Lead incorporated on the aluminum sublattice in AlPd6Mo [P4/mmm, no. 123] (on 1 of 4 sublattice sites) was studied in HSE12s, where its N(E) within ~0.4 eV of E_F equals 0.305 states/eV per atom, its electron spin polarization in an energy window around E_F equals 43.07 %, its net spin magnetisation per cell equals 7.411 μB and its maximum atom-resolved spin moment equals 1.758 μB. A neutral Co vacancy (site 1 of 2) in MgCo6Zn6 [Immm] (26-atom cell) was studied in r²SCAN, where its mean outward displacement of first-shell atoms from the defect site equals -0.034 Å and its maximum host-atom displacement equals 0.213 Å. Within GGA-PBEsol, Al6Ni3Cu [Amm2, no. 38] is found to have a formation energy from the elements of -0.42 eV per atom. Silver incorporated on the palladium sublattice in Sn4Pd2Sb [R-3m, no. 166] (on 1 of 8 sublattice sites) was studied in GGA-PBEsol, where its substitution energy equals 1.21 eV. The (110) surface of CoFe [Pm-3m] (4.0 Å film) was studied in LDA, where its E_surf equals 2.78 J/m². Within HSE06, the (1 1 0) face of InCoIrSc [F-43m, no. 216] (6.7 Å thin film) is found to have a N(E) within ~0.2 eV of E_F of 0.450 states/eV per atom. A neutral H interstitial in MgCd3S3Se [Pm] (32-atom cell) was studied in HSE06, where its computed largest energy gap near the Fermi level equals 2.114 eV and its computed gap between the highest occupied and lowest unoccupied levels equals 0.000 eV. Within LDA, phosphorus incorporated on the antimony sublattice in paraelectric SbSI (on 1 of 8 sublattice sites) (remark: doubtful: it includes the strain energy of another functional's geometry) is found to have a substitution energy of 0.76 eV. Within GGA-PBEsol, a neutral native bismuth interstitial in Bi2NiO6 [Pnnm, no. 58] (relative to the pure elements, supercell of 36 atoms) is found to have an E_form of -2.11 eV. Within LDA, ZnCuLaMg [F-43m, no. 216] (remark: doubtful: it includes the strain energy of another functional's geometry) is found to have a formation energy from the elements of -0.19 eV per atom. The (1 1 0) face of BiAg5Mg4 [P4/mmm, no. 123] (7.1 Å thin film) was studied in GGA-PBEsol, where its work function Φ equals 4.06 eV. A two-dimensional (2D) nanosheet of SrH2S2 [P-3m1, no. 164] (2-layer stack) was studied in r2SCAN+D3(BJ), where its computed minimum direct band gap equals 4.444 eV.